NiIn3 (space group No. 63); r2SCAN meta-GGA; formation energy from the elements: -0.08 eV per atom
Au2InTe6 (space group No. 162); r2SCAN meta-GGA; formation energy from the elements: -0.09 eV per atom
LiInO2 (space group No. 12); r2SCAN meta-GGA; formation energy from the elements: -1.94 eV per atom
Sc5Ir4Ga (space group No. 65); r2SCAN meta-GGA; formation energy from the elements: -1.03 eV per atom